First-principles data

Compound & Case & Theory & Remark & Result \\
\hline
bare hexagonal La2O3(0001) & F atom (in ClF; bonded to Cl) of reacted ClF3 (split into ClF (on La) and 2 × F (on La)), coverage 0.83 per nm² & PBEsol ΔSCF on r2SCAN+rVV10 geometries & its lab check passed, but had no case like this; other products may be lower; a little less sure, as it converged slowly & F 1s core-level binding energy (CLBE, from the surface's pre-adsorption vacuum level, aligned to one measured peak) 689.55 eV \\
bare In0.5Ga0.5As(110) & F atom (bonded to C; one of 6 alike) of intact adsorbed hexafluoroacetylacetone (enol), coverage 0.69 per nm² & r2SCAN ΔSCF on r2SCAN+rVV10 geometries & its lab check passed, but had no case like this; the alloy is an ordered stand-in & F 1s core-level binding energy (CLBE, from the surface's pre-adsorption vacuum level, aligned to one measured peak) 692.61 eV \\
bare (111)-oriented palladium surface & F atom (bonded to 3 Pd of the surface; one of 2 alike) of reacted F2 (split into 2 × F (on Pd)), coverage 0.95 per nm² & PBEsol ΔSCF on r2SCAN+rVV10 geometries & its lab check passed, but had no case like this; other products may be lower & E$_{B}$(F 1s) (E$_{F}$ = 0, calibrated to one experimental line) 682.14 eV \\
fluorinated wurtzite ZnO(10-10), with 11.9 F per nm² & surface F atom (bonded to 3 Zn; 3.0 Å below the adsorbate-free surface's top heavy atom) beside reacted HF (split into F (on Zn) and H (on O)), coverage 0.75 per nm² & PBEsol ΔSCF on r2SCAN+rVV10 geometries & its lab check passed, but had no case like this; the surface is metastable, as it has a lower form; other products may be lower & F 1s core-level binding energy (CLBE, from the surface's pre-adsorption vacuum level, aligned to one measured peak) 691.27 eV \\
clean β-Si$_{3}$N$_{4}$(0001) slab & F atom (bonded to C; F-C 1.30 Å; one of 2 alike) of intact adsorbed hexafluorobutadiene, coverage 0.67 per nm² & r2SCAN ΔSCF on r2SCAN+rVV10 geometries & its lab check passed, but had no case like this; the surface is metastable, as it has a lower form; at best metastable, as a reacted form is lower; less sure, as electrons probably drifted into a level that the hole pulls down & F 1s core-level binding energy (CLBE, from the surface's pre-adsorption vacuum level, aligned to one measured peak) 694.99 eV \\
($\bar{1}$11) face of monoclinic-phase HfO$_{2}$ hydroxylated to 2.3 terminal and 2.3 bridging OH nm⁻² with 2.3 coadsorbed H$_{2}$O nm⁻² & F atom (bonded to Hf of the surface; accepting an H bond from O) of reacted NF3 (split into FNO (with O from the slab, with no bond to the surface) and 2 × F (on Hf)), coverage 0.76 per nm² & PBEsol ΔSCF on r2SCAN+rVV10 geometries & its lab check passed, but had no case like this; other products may be lower & F 1s core-level binding energy (CLBE, from the surface's pre-adsorption vacuum level, aligned to one measured peak) 689.11 eV \\
adsorbate-free cubic-phase TaN(100) with structural distortion & F atom (bonded to Ta of the surface; one of 4 alike) of reacted SF4 (split into S (on Ta) and 4 × F (on Ta)), coverage 0.65 per nm² & r2SCAN ΔSCF on r2SCAN+rVV10 geometries & its lab check passed, but had no case like this; the thin slab distorts; the surface is metastable, as it has a lower form; the slab is probably too thin, so it may be 0.4 eV off; other products may be lower & E$_{B}$(F 1s) (E$_{F}$ = 0, calibrated to one experimental line) 684.18 eV \\
a-Al$_{2}$O$_{3}$ on a-InGaZnO$_{4}$ & added F atom (bonded to 2 Al at 1.89 to 1.90 Å and 1 In at 2.40 Å; 0.7 Å into the amorphous Al2O3 from the interface) at an O vacancy with added 2 F (charge 0; 0.5 Å into the amorphous Al2O3 from the interface) in a stack & HSE06 ΔSCF & atoms' shifts narrowly missed their lab check; one small model of the interface; includes a wider rearrangement of the stack; atoms move off their sites & core-level F 1s binding energy (on a scale that puts the mean O 1s line of the amorphous Al2O3 at 531 eV, calibrated to one measured line of each element) 686.13 eV \\
fluorinated bixbyite In2O3(111), with 3.4 bridging F per nm² & F atom (in F5Mo; bonded to Mo; one of 3 alike) of reacted MoF6 (split into F5MoO (with O from the slab, on In) and F (on In)), coverage 0.56 per nm² & HSE06 ΔSCF on r2SCAN+rVV10 geometries & its lab check passed, but had no case like this; other products may be lower; less sure, as electrons probably drifted into a level that the hole pulls down & F 1s core-level binding energy (CLBE, from the surface's pre-adsorption vacuum level, aligned to one measured peak) 691.29 eV \\
pristine GaN(10$\bar{1}$0) & F atom (in F5W; bonded to W; F-W 1.88 Å) of the adsorbed product of the step WF6 → WF5* + F*, coverage 1.01 per nm² & r2SCAN ΔSCF on r2SCAN+rVV10 geometries & its lab check passed, but had no case like this; the product may have lower forms; less sure, as electrons probably drifted into a level that the hole pulls down & F 1s core-level binding energy (CLBE, from the surface's pre-adsorption vacuum level, aligned to one measured peak) 689.50 eV \\
pristine AlN(10$\bar{1}$0) & F atom (bonded to Al of the surface; the lower in binding energy of 2 such; one of 2 alike) of reacted hexafluorobutadiene (split into 3 × F (on Al) and C4F3 (on Al and N)), coverage 1.08 per nm² & r2SCAN ΔSCF on r2SCAN+rVV10 geometries & its lab check passed, but had no case like this; other products may be lower & F 1s core-level binding energy (CLBE, from the surface's pre-adsorption vacuum level, aligned to one measured peak) 688.85 eV \\
α-Al$_{2}$O$_{3}$ with a hydroxylated (0001) facet carrying terminal OH at 5.1 nm⁻² and bridged OH at 5.1 nm⁻² & F atom (bonded to Al of the surface; accepting an H bond from O) of reacted HF (split into F (on Al) and H2O (with OH from the slab, with no bond to the surface)), coverage 0.73 per nm² & PBEsol ΔSCF on r2SCAN+rVV10 geometries & its lab check passed, but had no case like this; other products may be lower & F 1s core-level binding energy (CLBE, from the surface's pre-adsorption vacuum level, aligned to one measured peak) 690.96 eV \\
bare (0001)-oriented cobalt surface & F atom (bonded to W, and to Co of the surface; F-W 1.99 Å, F-surface Co 2.09 Å; one of 2 alike) of intact adsorbed WF6, coverage 1.19 per nm² & RPBE ΔSCF on r2SCAN+rVV10 geometries & its lab check passed, but had no case like this; partly dissociated, with a bond stretched by over 18% & E$_{B}$(F 1s) (E$_{F}$ = 0, calibrated to one experimental line) 684.00 eV \\
SiO$_{2}$/Si$_{0.75}$Ge$_{0.25}$(110) strained to Si & added F atom (bonded to 1 Si at 1.60 Å; 0.5 Å into the amorphous SiO2 from the interface) at a Si dangling bond (backed by three Si, a centre of the Pb family) with added F (charge 0; 0.1 Å into the Si0.75Ge0.25 from the interface) in a stack & HSE06 ΔSCF & atoms' shifts narrowly missed their lab check; one small model of the interface & F 1s BE referenced to the Si$_{0.75}$Ge$_{0.25}$ VBM (calibrated to a single experimental peak) 684.72 eV \\
NH$_{2}$-, OH- and NH-terminated amorphous Si$_{2}$N$_{2}$O (1.7, 3.4 and 3.4 per nm², respectively) & F atom (in CF2; bonded to C; one of 2 alike) of reacted CF2 (inserted into a surface Si-N bond), coverage 0.85 per nm² & r2SCAN ΔSCF on r2SCAN+rVV10 geometries & its lab check passed, but had no case like this; one small patch, and a learned potential made the glass; the surface is metastable, as it has a lower form; other products may be lower & F 1s core-level binding energy (CLBE, from the surface's pre-adsorption vacuum level, aligned to one measured peak) 691.16 eV \\
bare (110)-oriented molybdenum surface & F atom (bonded to C, and to Mo of the surface) of intact adsorbed CH3F, coverage 0.89 per nm² & RPBE ΔSCF on r2SCAN+rVV10 geometries & its lab check passed, but had no case like this & E$_{B}$(F 1s) (E$_{F}$ = 0, calibrated to one experimental line) 686.77 eV \\
Si(100)-(2×1), with one F on each dimer atom & F atom (in F4S, which has no bond to the surface; bonded to S; F-S 1.55 Å; one of 2 alike) of reacted SF6 (split into F4S (with no bond to the surface) and 2 × F (on Si)), coverage 0.85 per nm² & HSE06 ΔSCF on r2SCAN+rVV10 geometries & its lab check passed, but had no case like this; other products may be lower; less sure, as electrons probably drifted into a level that the hole pulls down & F 1s core-level binding energy (CLBE, from the surface's pre-adsorption vacuum level, aligned to one measured peak) 694.33 eV \\
(OH + H)/Si$_{0.5}$Ge$_{0.5}$(100) (Si–OH and Ge–H on each dimer, alternate sides of the row) & F atom (in F4S, which has no bond to the surface; bonded to S; accepting an H bond from O; one of 2 alike) of reacted SF6 (split into F4S (with no bond to the surface) and 2 × F (on Si)), coverage 0.82 per nm² & r2SCAN ΔSCF on r2SCAN+rVV10 geometries & its lab check passed, but had no case like this; one random arrangement of the alloy; other products may be lower; less sure, as electrons probably drifted into a level that the hole pulls down & F 1s core-level binding energy (CLBE, from the surface's pre-adsorption vacuum level, aligned to one measured peak) 690.01 eV \\
Al2O3 on As-terminated In0.5Ga0.5As(001) & added F atom (bonded to 2 Al at 1.80 to 1.88 Å with an angle of 135°; 0.9 Å into the amorphous Al2O3 from the interface) at an O vacancy with added F (charge +1; 0.9 Å into the amorphous Al2O3 from the interface) in a stack & PBEsol ΔSCF on HSE06 geometries & atoms' shifts narrowly missed their lab check; one small model of the interface; the alloy is an ordered stand-in & F 1s BE referenced to the In$_{0.5}$Ga$_{0.5}$As VBM (calibrated to a single experimental peak) 688.12 eV \\
OH/4H-SiC(0001) (1 OH on every top-layer Si) & F atom (in F5W; bonded to W) of the adsorbed product of the step O-H* + WF6 → O-WF5* + HF, coverage 1.02 per nm² & r2SCAN ΔSCF on r2SCAN+rVV10 geometries & its lab check passed, but had no case like this; an idealized termination; the product may have lower forms; less sure, as electrons probably drifted into a level that the hole pulls down & F 1s core-level binding energy (CLBE, from the surface's pre-adsorption vacuum level, aligned to one measured peak) 689.99 eV \\
bare (111)-oriented platinum surface & F atom (bonded to Pt of the surface) of adsorbed atomic F, coverage 0.94 per nm² & PBEsol ΔSCF on r2SCAN+rVV10 geometries & its lab check passed, but had no case like this & E$_{B}$(F 1s) (E$_{F}$ = 0, calibrated to one experimental line) 681.50 eV \\
a-Al$_{2}$O$_{3}$ on a-InGaZn$_{4}$O$_{7}$ & added F atom (bonded to 2 In at 2.10 to 2.14 Å with an angle of 106°; 1.0 Å into the amorphous InGaZn4O7 from the interface) at an O vacancy with added F (charge +1; 1.0 Å into the amorphous InGaZn4O7 from the interface) in a stack & r2SCAN ΔSCF on HSE06 geometries & atoms' shifts narrowly missed their lab check; one small model of the interface; includes a wider rearrangement of the stack & XPS binding energy of F 1s from the valence-band edge of amorphous InGaZn$_{4}$O$_{7}$, with single-line calibration to experiment 683.64 eV \\
bare (111)-oriented copper surface & F atom (bonded to 3 Cu of the surface) of the adsorbed product of the step MoF6 → MoF5* + F*, coverage 1.14 per nm² & RPBE ΔSCF on r2SCAN+rVV10 geometries & its lab check passed, but had no case like this; may be in another magnetic state; the product may have lower forms & E$_{B}$(F 1s) (E$_{F}$ = 0, calibrated to one experimental line) 682.77 eV \\
hydroxylated monoclinic ZrO2(-111), with 4.5 bridging OH per nm² & F atom (bonded to C, and to Zr of the surface) of intact adsorbed octafluorocyclobutane, coverage 0.75 per nm² & r2SCAN ΔSCF on r2SCAN+rVV10 geometries & its lab check passed, but had no case like this & F 1s core-level binding energy (CLBE, from the surface's pre-adsorption vacuum level, aligned to one measured peak) 693.95 eV \\
Ir(111), with a quarter layer of O in fcc hollows (2×2) & F atom (bonded to Ti, and to Ir of the surface; F-Ti 2.08 Å, F-surface Ir 2.06 Å) of intact adsorbed TiF4, coverage 0.98 per nm² & r2SCAN ΔSCF on r2SCAN+rVV10 geometries & its lab check passed, but had no case like this; partly dissociated, with a bond stretched by over 18%; a bond of the surface opens & E$_{B}$(F 1s) (E$_{F}$ = 0, calibrated to one experimental line) 683.17 eV \\
Ru(0001) with a quarter monolayer of atomic oxygen adsorbed at hcp hollows in a (2×2) arrangement & F atom (bonded to C) of intact adsorbed CF, coverage 0.99 per nm² & r2SCAN ΔSCF on r2SCAN+rVV10 geometries & its lab check passed, but had no case like this; at best metastable, as a reacted form is lower & E$_{B}$(F 1s) (E$_{F}$ = 0, calibrated to one experimental line) 685.69 eV \\
pristine rutile TiO$_{2}$(110) & F atom (in F4Mo; bonded to Mo; F-Mo 1.85 Å; one of 2 alike) of reacted MoF6 (split into F4MoO (with O from the slab, on O and Ti) and 2 × F (on Ti)), coverage 0.87 per nm² & PBEsol ΔSCF on r2SCAN+rVV10 geometries & its lab check passed, but had no case like this; other products may be lower & F 1s core-level binding energy (CLBE, from the surface's pre-adsorption vacuum level, aligned to one measured peak) 690.09 eV \\
fluorinated bixbyite Y2O3(111), with 3.1 bridging F per nm² & F atom (in C5HF6O2; bonded to C; 3.2 Å above the adsorbate-free surface's top heavy atom; one of 3 alike) of reacted hexafluoroacetylacetone (enol) (split into C5HF6O2 (on Y) and H (on O)), coverage 0.52 per nm² & HSE06 ΔSCF on r2SCAN+rVV10 geometries & its lab check passed, but had no case like this; other products may be lower & F 1s core-level binding energy (CLBE, from the surface's pre-adsorption vacuum level, aligned to one measured peak) 693.41 eV \\
(101) surface of α-cristobalite SiO$_{2}$ bearing 2.4 trimethylsiloxy and 2.4 OH groups per square nanometer & F atom (in C5H5F3O2; bonded to C; one of 3 alike) of reacted trifluoroacetylacetone (enol) (turned into C6H8F3O2 (with CH3 from the slab, on Si)), coverage 0.61 per nm² & r2SCAN ΔSCF on r2SCAN+rVV10 geometries & its lab check passed, but had no case like this; one of several forms of this termination; other products may be lower & F 1s core-level binding energy (CLBE, from the surface's pre-adsorption vacuum level, aligned to one measured peak) 692.63 eV \\
pristine (001) facet of C54-type TiSi$_{2}$ & F atom (bonded to C; one of 2 alike) of intact adsorbed CF3, coverage 0.64 per nm² & RPBE ΔSCF on r2SCAN+rVV10 geometries & its lab check passed, but had no case like this; the thin slab distorts; the surface is metastable, as it has a lower form & E$_{B}$(F 1s) (E$_{F}$ = 0, calibrated to one experimental line) 687.92 eV \\
SiO$_{2}$/GaN structure with polar interfaces & added F atom (bonded to 1 Si at 1.68 Å and 1 Ga at 2.09 Å with an angle of 120°; 1.0 Å into the amorphous SiO2 from the interface at the Ga face (0001) of GaN) at an O vacancy with added F (charge 0; spin moment 1 μB; 1.0 Å into the amorphous SiO2 from the interface at the Ga face (0001) of GaN) in a stack & PBEsol ΔSCF on HSE06 geometries & atoms' shifts narrowly missed their lab check; one small model of the interface; the mean of any spin-split line & F 1s BE referenced to the GaN VBM (calibrated to a single experimental peak) 685.37 eV \\
SiO$_{2}$ on InGaZnO$_{4}$ (both amorphous, model 2) & added F atom (bonded to 1 Si at 1.62 Å; 0.3 Å into the amorphous InGaZnO4 from the interface) at an O vacancy with added H and F (charge +2; 0.9 Å into the amorphous InGaZnO4 from the interface) in a stack & PBEsol ΔSCF on HSE06 geometries & atoms' shifts narrowly missed their lab check; one small model of the interface & XPS binding energy of F 1s from the valence-band edge of amorphous InGaZnO$_{4}$, with single-line calibration to experiment 686.27 eV \\